DFT results

At the N12 level, ScSbSe₂Te (space group Cm, #8) (remark: doubtful: it includes the strain energy of another functional's geometry) shows an E_f of -0.8 eV/atom. According to PET-OMat-S (machine-learned potential), Ta₅Si (space group Cmmm, #65) has an E_f of -0.1 eV/atom. In the lab, Ta5Si (phase not stated) shows a formation enthalpy of -135 kJ/mol, or -0.234 eV/atom (298 K). According to PET-OMAD-S (machine-learned potential), Ba₅SeS₃Te (space group Cm, #8) has an E_f of -2.0 eV/atom. At the hybrid DFT (HSE06) level, β-osmium tetraphosphide (space group P1̄, #2) (remark: doubtful: it includes the strain energy of another functional's geometry) shows an E_f of -0.5 eV/atom. According to DFT (LDA), Zr₆ON (space group P312, #149) (remark: doubtful: it includes the strain energy of another functional's geometry) has an E_f of -1.3 eV/atom. According to BEEF-vdW, PtV₃N (space group C2/m, #12) (remark: doubtful: it includes the strain energy of another functional's geometry) has an E_f of -0.7 eV/atom. At the DFT (PBEsol) level, Co₄AlNiPt₄ (space group Cmmm, #65) shows an E_f of -0.2 eV/atom. According to DFT (r2SCAN), MnCr₃O₈ (space group Cm, #8) has an E_f of -2.0 eV/atom. According to DFT (PBEsol), AlAg₂Ba (space group P6₃/mmc, #194) has an E_f of -0.2 eV/atom. According to r2SCAN+D4, an isolated sheet of Sb₆SSe₃Te₅ (space group Cm, #8) (1 layer) has an E_f of -0.1 eV/atom. According to WC, Ni₃La₂Si₂ (space group C2/m, #12) (remark: doubtful: it includes the strain energy of another functional's geometry) has an E_f of -0.6 eV/atom. At the DFT (PBEsol) level, Zn₂PdAg₃Ca₄ (space group C2, #5) shows an E_f of -0.4 eV/atom.